DFT results

formula  symmetry  system  expt.  theory  remark  result
Fe1 Ni1 Pd1  No. 44  -  -  GGA-PBEsol  -  DOS near E_F (about ±0.2 eV) 0.729 states/eV per atom; ⟨v_F⟩ 3.721 10⁵ m/s; spin polarization near E_F -57.06 %; highest spin moment of any atom 2.854 μ_B
ordered SrHf₀.₅Zr₀.₅O₃(100) surface  No. 87  8.6-Å-thick slab  -  GGA-PBEsol  -  average nearest-neighbour interatomic distance 2.107 angstrom; extent of the slab's atomic coordinates along the surface normal 7.654 angstrom; minimum nearest-neighbour distance 1.924 angstrom
TlGaSe2  I4/mcm  (100) surface, 7.8 Å film  -  r²SCAN  doubtful: it includes the strain energy of another functional's geometry  surface energy γ 0.17 J/m2
trigonal Te(101̄1) surface  No. 152  18.9-Å-thick slab  Te (A8, P3121): work function 4.76 eV (photoelectric)  GGA-PBEsol  doubtful: the cells may differ in a second way, such as a distortion that only some of them made, so their differences needn't come from the stated change  workfunction 4.72 eV
Ta3NbC4  P-6m2  -  -  r²SCAN  -  unit cell dimension a 3.699 angstrom; c lattice constant 8.844 angstrom
ordered Ta₀.₆Nb₀.₄(001) surface  No. 12  15.4-Å-thick slab  -  GGA-PBEsol  -  theoretical energy gap 0.00 eV
BaAg2SnSe4  I222  (001) surface, 12.9 Å film  -  r²SCAN  -  electron affinity (EA) 4.09 eV
ScBiAl2O6  R3  -  -  GGA-PBEsol  -  unit cell dimension a 5.224 angstrom; c lattice constant 13.17 angstrom; calculated density 6.462 g/cm3; average nearest-neighbour interatomic distance 1.955 angstrom; average distance from Al to its 6 nearest neighbors 1.923 angstrom